Relaxed structures from a DFT study of Mg on Ti's site next to interstitial H in TiO2 (P42/mnm)

They can include metastable forms, forms that only their symmetry keeps from distorting, and reference structures, such as a clean host or a free molecule. Many lattices were held, and may come from another functional. Learned potentials proposed many of the starting structures, and made any amorphous part.

A supercell with the defect (1 H, 1 Mg, 52 O and 25 Ti atoms, charge -1), relaxed in r2SCAN:
79
Lattice="-9.1924 0 -2.9532 0 -4.5962 8.8595 -4.5962 9.1924 0" pbc="T T T"
O -5.47 0.92 -1.494
O -8.295 3.681 -1.491
O -10.083 5.49 -1.488
O -12.904 8.288 -1.481
Ti -6.953 2.319 -1.437
Ti -11.511 6.898 -1.442
O -12.402 5.958 -0.083
O -10.57 7.827 -0.099
Ti -4.658 -0.066 -0.023
Ti -9.152 0.013 0.031
O -7.778 1.383 -0.006
O -3.188 1.396 -0.008
O -10.608 3.208 -0.006
O -5.998 3.196 0
Ti -9.261 4.614 0.042
Ti -4.547 4.606 0.015
O -7.791 5.988 0
O -3.192 5.986 -0.014
O -6.014 7.794 -0.005
O -8.351 -0.873 1.481
O -3.708 -0.911 1.478
O -10.093 0.93 1.477
O -5.486 0.89 1.471
O -0.905 0.904 1.472
Ti -2.294 2.195 1.487
Ti -11.5 2.331 1.48
Ti -6.8 2.337 1.505
O -8.278 3.669 1.47
O -3.719 3.677 1.465
O -10.026 5.461 1.487
O -5.503 5.49 1.467
Mg -11.476 6.919 1.471
Ti -6.799 6.917 1.459
O -1.399 -1.388 2.946
Ti -4.607 -0.067 2.931
Ti -9.195 -0.02 2.917
Ti -9.064 4.625 2.927
O -5.976 -1.351 3.04
O -7.783 1.381 2.952
O -3.192 1.404 2.963
O -6.01 3.188 2.961
O -10.634 3.253 2.959
Ti -4.499 4.63 2.963
H -11.673 5.068 2.999
O -12.297 5.816 3.011
O -7.763 5.994 2.964
Ti -2.318 -2.232 4.446
O -8.309 -0.939 4.415
O -3.677 -0.885 4.438
O -10.086 0.913 4.435
O -5.482 0.92 4.446
Ti -6.958 2.25 4.415
Ti -11.445 2.317 4.441
O -12.928 3.671 4.44
O -8.292 3.679 4.437
O -3.72 3.691 4.438
O -10.063 5.511 4.421
O -5.478 5.516 4.433
Ti -6.821 -2.168 4.477
O -7.776 -3.208 5.923
O -3.182 -3.195 5.895
O -10.607 -1.394 5.902
O -5.985 -1.383 5.924
O -1.411 -1.387 5.915
Ti -9.251 -0.04 5.915
Ti -4.608 0.113 5.917
O -7.799 1.371 5.905
O -3.181 1.399 5.905
O -10.601 3.216 5.889
O -6.029 3.18 5.907
Ti -13.707 4.612 5.875
Ti -9.24 4.643 5.886
Ti -4.798 4.559 5.906
O -0.902 -3.689 7.383
Ti -2.366 -2.287 7.401
O -3.704 -0.899 7.383
O -5.493 0.906 7.381
Ti -6.988 2.277 7.41
O -8.285 3.697 7.364

A supercell with the defect (1 H, 1 Mg, 52 O and 25 Ti atoms, charge -1), relaxed in PBEsol:
79
Lattice="-9.1924 0 -2.9532 0 -4.5962 8.8595 -4.5962 9.1924 0" pbc="T T T"
O -5.47 0.921 -1.494
O -8.293 3.684 -1.494
O -10.083 5.488 -1.491
O -12.904 8.289 -1.481
Ti -6.951 2.321 -1.429
Ti -11.513 6.903 -1.449
O -12.405 5.955 -0.097
O -10.567 7.826 -0.109
Ti -4.653 -0.07 -0.021
Ti -9.157 0.023 0.034
O -7.78 1.383 -0.008
O -3.189 1.398 -0.009
O -10.607 3.207 -0.008
O -5.998 3.194 0
Ti -9.262 4.617 0.041
Ti -4.533 4.6 0.012
O -7.791 5.989 0
O -3.194 5.988 -0.018
O -6.015 7.793 -0.005
O -8.354 -0.87 1.481
O -3.71 -0.91 1.478
O -10.094 0.934 1.477
O -5.487 0.887 1.469
O -0.909 0.902 1.473
Ti -2.29 2.191 1.489
Ti -6.793 2.337 1.511
O -8.279 3.667 1.467
O -3.72 3.677 1.463
O -10.019 5.46 1.487
O -5.507 5.486 1.465
Mg -11.48 6.913 1.473
Ti -6.788 6.906 1.459
O -1.397 -1.389 2.944
Ti -4.608 -0.076 2.927
Ti -9.196 -0.016 2.917
O -7.784 1.384 2.949
Ti -9.052 4.622 2.925
O -5.976 -1.351 3.049
O -3.195 1.409 2.965
O -6.01 3.188 2.961
O -10.648 3.269 2.959
Ti -4.502 4.629 2.963
H -11.652 5.031 3.02
O -12.286 5.795 3.021
O -7.763 5.997 2.965
Ti -2.323 -2.216 4.447
O -8.309 -0.939 4.414
O -3.673 -0.88 4.438
O -10.085 0.915 4.433
O -5.485 0.921 4.445
Ti -6.963 2.247 4.422
Ti -11.44 2.317 4.436
Ti -2.32 2.337 4.431
O -12.934 3.667 4.444
O -8.292 3.68 4.438
O -3.724 3.691 4.435
O -10.061 5.512 4.421
O -5.474 5.519 4.43
Ti -6.829 -2.172 4.486
O -7.777 -3.207 5.925
O -3.18 -3.193 5.893
O -10.607 -1.394 5.901
O -5.98 -1.387 5.925
O -1.409 -1.387 5.917
Ti -9.254 -0.044 5.917
Ti -4.622 0.125 5.919
O -7.8 1.374 5.906
O -3.178 1.4 5.902
O -10.599 3.215 5.886
O -6.027 3.179 5.905
Ti -13.699 4.604 5.874
Ti -4.804 4.57 5.905
Ti -9.247 4.654 5.883
O -0.902 -3.687 7.385
Ti -2.368 -2.292 7.401
O -3.705 -0.897 7.381
O -5.493 0.906 7.381
Ti -6.992 2.286 7.413
O -8.282 3.701 7.362

A supercell with the defect (1 H, 1 Mg, 52 O and 25 Ti atoms, charge -1), relaxed in RPBE:
79
Lattice="-9.1924 0 -2.9532 0 -4.5962 8.8595 -4.5962 9.1924 0" pbc="T T T"
O -5.47 0.931 -1.491
O -8.296 3.68 -1.491
O -10.082 5.5 -1.493
O -12.903 8.279 -1.48
Ti -6.956 2.325 -1.434
Ti -11.511 6.894 -1.443
O -12.398 5.949 -0.081
O -10.573 7.829 -0.093
Ti -4.657 -0.071 -0.021
Ti -9.144 0.018 0.034
O -7.775 1.377 -0.003
O -3.191 1.388 -0.008
O -10.61 3.214 -0.01
O -5.997 3.205 -0.003
Ti -9.267 4.627 0.042
Ti -4.535 4.599 0.014
O -7.791 5.984 0.004
O -3.191 5.982 -0.016
O -6.012 7.802 -0.009
O -8.348 -0.887 1.482
O -3.705 -0.917 1.476
O -10.09 0.937 1.476
O -5.483 0.897 1.471
O -0.903 0.906 1.473
Ti -2.289 2.184 1.489
Ti -11.502 2.337 1.478
Ti -6.787 2.342 1.509
O -8.282 3.662 1.463
O -3.72 3.666 1.464
O -10.026 5.474 1.489
O -5.503 5.49 1.467
Mg -11.481 6.912 1.475
Ti -6.782 6.913 1.458
O -1.397 -1.38 2.946
Ti -4.6 -0.076 2.927
Ti -9.195 -0.021 2.915
O -7.783 1.378 2.944
Ti -9.05 4.619 2.923
O -5.981 -1.346 3.032
O -3.195 1.398 2.968
O -6.011 3.201 2.966
O -10.636 3.269 2.958
Ti -4.496 4.619 2.965
H -11.666 5.047 3.007
O -12.293 5.801 3.011
O -7.76 5.992 2.964
Ti -2.318 -2.22 4.444
O -8.311 -0.948 4.414
O -3.677 -0.887 4.441
O -10.082 0.921 4.433
O -5.485 0.928 4.44
Ti -6.969 2.244 4.42
Ti -11.439 2.32 4.437
O -12.933 3.659 4.437
O -8.297 3.673 4.44
O -3.725 3.682 4.441
O -10.062 5.522 4.417
O -5.473 5.529 4.427
Ti -6.815 -2.169 4.479
O -7.771 -3.214 5.921
O -3.177 -3.204 5.892
O -10.611 -1.389 5.903
O -5.979 -1.378 5.926
O -1.409 -1.383 5.92
Ti -9.255 -0.051 5.91
Ti -4.621 0.132 5.917
O -7.799 1.362 5.906
O -3.174 1.393 5.904
O -10.602 3.224 5.891
O -6.03 3.184 5.905
Ti -13.695 4.603 5.871
Ti -4.811 4.574 5.905
Ti -9.252 4.654 5.886
O -0.899 -3.678 7.389
Ti -2.377 -2.293 7.399
O -3.707 -0.903 7.378
O -5.494 0.915 7.385
Ti -6.995 2.281 7.412
O -8.285 3.696 7.36
